Compound & Case & Theory & Remark & Result \\
\hline
atomic I on Ru (0001) pre-dosed with Me-amd at 3.1 nm⁻² & 1.59 nm² cell, Me-amd: N,N'-dimethylacetamidinate & rev-vdW-DF2 & - & shortest I-Ru distance (adsorbate I, surface Ru) 2.72 Å \\
hydroxylated m-HfO2(-111) with 2.3 terminal and 2.3 bridging OH groups per nm² & band of the C-H stretch of CH bonded to two C and Ru (5 modes per cell) at the reacting site after the step O-H* + RuCp2 → O-Ru(C5H5)* + CpH, A_cell = 1.3 nm² & rev-vdW-DF2 & not checked against measurements; the product may have lower forms & IR intensity per cell from the dynamic dipole normal to the surface 2.3 km/mol \\